Calculated properties

[MACE-MPA-0+D3(BJ) (machine-learned potential)] AlZn₂NO₂ [Cmc2₁, orthorhombic], lead dopant on an aluminum site (Pb_Al), 1 in 6: substitution energy = 5.85 eV
[r2SCAN] WTi (010) [Cmme, orthorhombic], 9.1 Å film: density of states within about 0.2 eV of the Fermi level = 1.320 states/eV per atom
[PBEsol] Ca₃Ba₃As₄P₂ [R32, rhombohedral]: bulk modulus = 44 GPa
[BEEF-vdW] Ga₂Au₂Y [Cmme, orthorhombic], cadmium dopant on a gallium site (Cd_Ga) (4-fold site), 1 in 12: density of states within about 0.4 eV of the Fermi level = 0.466 states/eV per atom
[r2SCAN] AgSr₂ [C2/m, monoclinic]: density of states within about 0.2 eV of the Fermi level = 0.751 states/eV per atom, shear modulus (Hill average) = 9.86 GPa, Young's modulus (Hill average) = 25.19 GPa, Poisson's ratio (Hill average) = 0.277, longitudinal speed of sound in a polycrystal = 2.856 km/s, transverse speed of sound in a polycrystal = 1.585 km/s
[HSE06+D3] Zr₂S₃OI₄ [P1, triclinic]: energy of mixing from ZrS2I2 and ZrO2I2 in the P-1 structure = -30.45 meV/atom
[AM05] Sc5N4 [R-3m]: density of states within about 0.4 eV of the Fermi level = 0.314 states/eV per atom
[SCAN] Cd₃STe₂ (010) [Imm2, orthorhombic], 13.3 Å film: electron affinity = 4.19 eV
[HISS] ordered Cs₀.₅Rb₀.₅ZnP (112̄0) [P3̄m1, trigonal], 10.2 Å film: calculated smallest direct gap = 2.067 eV
[HSE12] PbSnRh₆ [Cmmm, orthorhombic]: volume = 15.2 Å³/atom
[HSE06] rock salt gallium(II) telluride [Fm3̄m, cubic], nickel dopant on a gallium site (Ni_Ga), 1 in 16: substitution energy = 0.33 eV
[PBEsol] LiLuTe2 [P-3m1] (remark: without LO-TO splitting): highest zone-center phonon = 283 cm-1
[revTPSS] SrV₂O₆ (strontium metavanadate) [C2/m, monoclinic], (110) slab, 13.4 Å film: electron affinity = 4.05 eV
[PET-OMAD-S (machine-learned potential)] ordered Mg₀.₅Zn₀.₅SiSbAs [C2, monoclinic]: transverse speed of sound in a polycrystal = 2.365 km/s, elastic Debye temperature = 268.2 K
[r2SCAN] NiVO4 [C2/c], (110) surface, 4.5 Å film: mean distance to the nearest neighbour = 1.785 Å, distance between the film's outermost nuclei = 2.045 Å, shortest distance between two atoms = 1.723 Å
[GAM] Zn₂Au₂Sr (100) [P4/nmm, tetragonal], 4.5 Å film (remark: doubtful: it includes the strain energy of another functional's geometry): surface energy = 0.44 J/m2